Simulation summary

When Ti₄O (Pm3̄m) is calculated with PBEsol+DMFT, the largest lasting magnetic moment of any d shell in the paramagnetic regime is 0.199 Bohr magnetons, the maximum short-time (τ = 0) d-shell moment is 1.692 Bohr magnetons and the ratio of the quasiparticle effective mass to the band mass is 1.243.

We ran PBEsol+DMFT on NbSe2IBr (P-1) and found that its largest lasting magnetic moment of any d shell in the paramagnetic regime is 0.000 Bohr magnetons and its maximum short-time (τ = 0) d-shell moment is 1.625 Bohr magnetons.

We ran PBEsol+DMFT on Co₃CuAl₂ (P4mm) (+3% isotropic strain within the (001) plane) and found that its largest lasting magnetic moment of any d shell in the paramagnetic regime is 0.674 Bohr magnetons, its maximum short-time (τ = 0) d-shell moment is 1.510 Bohr magnetons and its ratio of the quasiparticle effective mass to the band mass is 2.150.

We ran PBEsol+DMFT on CMo₂ (P3̄m1) and found that its largest lasting magnetic moment of any d shell in the paramagnetic regime is 0.058 Bohr magnetons, its maximum short-time (τ = 0) d-shell moment is 1.748 Bohr magnetons and its ratio of the quasiparticle effective mass to the band mass is 1.104.

When Heusler FeCo₂Ge (uniaxially strained by -1.2% along [110]) is calculated with PBEsol+DMFT, the largest lasting magnetic moment of any d shell in the paramagnetic regime is 2.558 Bohr magnetons and the maximum short-time (τ = 0) d-shell moment is 2.750 Bohr magnetons.

When PdCuAsO (P4/nmm) is calculated with PBEsol+DMFT, the largest lasting magnetic moment of any d shell in the paramagnetic regime is 0.399 Bohr magnetons, the maximum short-time (τ = 0) d-shell moment is 0.864 Bohr magnetons and the ratio of the quasiparticle effective mass to the band mass is 1.777.

We ran PBEsol+DMFT on PdNi₂Al (P4/mmm) and found that its largest lasting magnetic moment of any d shell in the paramagnetic regime is 0.230 Bohr magnetons, its maximum short-time (τ = 0) d-shell moment is 1.009 Bohr magnetons and its ratio of the quasiparticle effective mass to the band mass is 1.856.

We ran PBEsol+DMFT on manganese(II) hexafluorotitanate (MnTiF₆) (Fm3̄m) and found that its largest lasting magnetic moment of any d shell in the paramagnetic regime is 4.906 Bohr magnetons and its maximum short-time (τ = 0) d-shell moment is 4.915 Bohr magnetons.

We ran PBEsol+DMFT on Nb₄CP₂N (P3̄m1) and found that its largest lasting magnetic moment of any d shell in the paramagnetic regime is 0.101 Bohr magnetons, its maximum short-time (τ = 0) d-shell moment is 1.687 Bohr magnetons and its ratio of the quasiparticle effective mass to the band mass is 1.078.

We ran PBEsol+DMFT on L10 MnPd (uniaxially strained by -0.75% along [110]) and found that its largest lasting magnetic moment of any d shell in the paramagnetic regime is 3.978 Bohr magnetons and its maximum short-time (τ = 0) d-shell moment is 4.056 Bohr magnetons.

We ran PBEsol+DMFT on ZrNbVN₃ (P6₃22) and found that its largest lasting magnetic moment of any d shell in the paramagnetic regime is 0.827 Bohr magnetons, its maximum short-time (τ = 0) d-shell moment is 1.921 Bohr magnetons and its ratio of the quasiparticle effective mass to the band mass is 2.054.

When marcasite-type ruthenium dinitride is calculated with PBEsol+DMFT, the largest lasting magnetic moment of any d shell in the paramagnetic regime is 0.134 Bohr magnetons, the maximum short-time (τ = 0) d-shell moment is 1.465 Bohr magnetons and the ratio of the quasiparticle effective mass to the band mass is 1.194.